Computed values

We ran HSE06 + one-dimensional multiphonon theory on a vacancy of In in InGaZnO4 (space group P2/m) (with its cations ordered, on the In site with 6 O neighbours at a mean 2.19 Å, net spin 1 μB at charge -2 and 0 μB at charge -3) (remark: the carrier changes its orbital on the way; such values missed their lab check badly, and real capture can be far faster) and found that its direct multiphonon capture cross-section at 300 K (electron capture at charge -2) is 2.8e-19 cm², its direct multiphonon capture cross-section at 150 K (electron capture at charge -2) is 3.2e-20 cm², its direct multiphonon capture cross-section at 450 K (electron capture at charge -2) is 7.2e-19 cm², its direct multiphonon capture coefficient at 300 K (electron capture at charge -2) is 6.5e-12 cm³/s and its activation energy of the capture cross-section near 300 K (electron capture at charge -2) is 0.07 eV.

When the gas-phase dissociative electron attachment e⁻ + MePO3H2 → CH2P(O)(OH)2 + H⁻ (parent molecule: methylphosphonic acid) is calculated with ωB97M-V//ωB97X-D3(BJ) (remark: not checked against measurements), the thermochemical threshold energy at 0 K is 3.66 eV.

When a surface O atom (bonded to Si, and to Ge of the adsorbate; 0.4 Å below the adsorbate-free surface's top heavy atom) beside the adsorbed product of the step Ge-O-H* + HfCl4 → Ge-O-HfCl3* + HCl (earlier: GeCl4 binds at O-H and loses Cl as HCl, then H2O replaces the grafted group's Cl with OH, releasing HCl (three times)) on α-cristobalite SiO2(101) surface with 4.9 single silanol groups per nm² (adsorbate coverage of 0.61 per nm²) is calculated with r²SCAN ΔSCF on r²SCAN+rVV10 geometries (remark: its lab check passed, but had no case like this; the product may have lower forms), the core-level O 1s binding energy (from the vacuum level of the adsorbate-free surface, calibrated to one measured line) is 537.61 eV, the core-level O 1s binding-energy shift (relative to the substrate's own line) is -0.36 eV, the initial-state part of the O 1s shift (relative to the substrate's own line) is 0.15 eV and the final-state (screening) part of the O 1s shift (relative to the substrate's own line) is -0.51 eV.

We ran r²SCAN-D4//ωB97X-D3(BJ) on gas-phase dissociative attachment (e + Ir(SiH3)(CO)4 → SiH3 + Ir(CO)4⁻) (remark: not checked against measurements) and found that its thermochemical threshold energy at 0 K is -0.33 eV.